PBEsol+U gives barium chromium copper fluoride (Ba<sub>4</sub>CrCuF<sub>12</sub>) (space group C2/m, No. 12) (remark: doubtful: it includes the strain energy of another functional's geometry) a Ba<sub>2</sub>CuF<sub>6</sub>–Ba<sub>2</sub>CrF<sub>6</sub> mixing energy (Cmce endmembers as reference) of -4.597 meV/atom.